Calculated properties

* aluminum nitride, boron replacing aluminum, direction-averaged, at a neutral defect density of 1e20 cm^-3: HSE06 (partly with r²SCAN force constants) + T-matrix and Boltzmann transport (remark: the same calculation in r2SCAN missed its lab check) κ$_{L}$ (300 K, boundary MFP 20 nm) 31.6 W/m·K, κ$_{L}$ (300 K, boundary MFP 100 nm) 76.9 W/m·K, κ$_{L}$ (300 K, boundary MFP 1000 nm) 160 W/m·K
* (110) face of bare tantalum, ordered monolayer of the phosphonic acid C8H19O3P (R-PO(OH)2 → RPO3H* + ½ H2, R = octyl), packing density 3.72 molecules/nm², 2 per supercell: BEEF-vdW on rev-vdW-DF2 geometries (remark: this kind of calculation missed its lab check; such changes were mostly too negative) WF shift vs. uncoated substrate -2.43 eV